First-principles data

formula; case; theory; remark; ¹⁷O QCC (C_Q) [MHz]; quadrupolar asymmetry parameter η_Q
amorphous InGaZnO4; O atom (bonded to 3 In and 1 Zn at 2.08 to 2.21 Å), defect-free, quenched sample 5; DFT (r2SCAN); "such values missed their lab check; a learned potential made the glass"; 3.22; 0.67